DFT results

| Formula | System | Theory | Remark | NQCC C_Q for ¹⁷O [MHz] |
|---|---|---|---|---|
| amorphous InGaZnO4 | O atom (bonded to 2 In and 2 Ga at 1.84 to 2.33 Å), defect-free, quenched sample 6 | HSE06 on r2SCAN geometries | such values missed their lab check; a learned potential made the glass | -3.60 |